clean RuAl(110), surface Ru atom (bonded to 6 Al and 4 Ru, and to C and Mg of the adsorbate; 0.2 Å above the adsorbate-free surface's top heavy atom; one of 2 alike) beside intact adsorbed MgCp2, surface coverage 1.00 nm⁻²
functional: r2SCAN ΔSCF on r2SCAN+rVV10 geometries
remark: its lab check passed, but had no case like this; partly dissociated, with a bond stretched by over 18%; its calibration, in a metal, may not carry over; at best metastable, as a reacted form is lower
BE(Ru 3d5/2) relative to the Fermi edge with single-line experimental calibration: 278.81 eV

Ru(0001) slab with an ordered (2×2) overlayer of O adatoms in threefold hcp positions (¼ monolayer), surface Ru atom (bonded to O and 9 Ru, and to Cl of the adsorbate; 1.1 Å below the adsorbate-free surface's top heavy atom) beside reacted SiMe2Cl2 (split into C2H6ClSi (on O and Ru) and Cl (on Ru)), surface coverage 0.99 nm⁻²
functional: PBEsol ΔSCF on r2SCAN+rVV10 geometries
remark: its lab check passed, but had no case like this; other products may be lower
BE(Ru 3d5/2) relative to the Fermi edge with single-line experimental calibration: 280.09 eV
Ru 3d5/2 CLS relative to the substrate component: 0.10 eV